Computed values

compound	functional	interface binding energy [meV Å⁻²]	separation between the two sheets [Å]	interfacial dipole shift [eV]
WSe<sub>2</sub>/MoSi<sub>2</sub>N<sub>4</sub> heterobilayer	r2SCAN+rVV10	19.2	3.41	0.124
TiNBr/CdPSe<sub>3</sub> heterobilayer	r2SCAN+rVV10	11.3	3.53	0.00883
CaI<sub>2</sub>/GeH heterobilayer	r2SCAN+rVV10	6.19	2.92	-0.0444
MoSTe/MoTeSe heterobilayer	r2SCAN+rVV10	17.9	3.70	-0.141
MoSTe on MoSi2N4	r2SCAN+rVV10	19.2	3.65	0.118
MoSi<sub>2</sub>N<sub>4</sub>/SnS heterobilayer	r2SCAN+rVV10	17.7	3.44	-0.211
InOBr on MoO3	r2SCAN+rVV10	7.23	3.02	-0.0101
PtTeSe on Mo0.75W0.25Se2	r2SCAN+rVV10	16.1	3.44	0.0899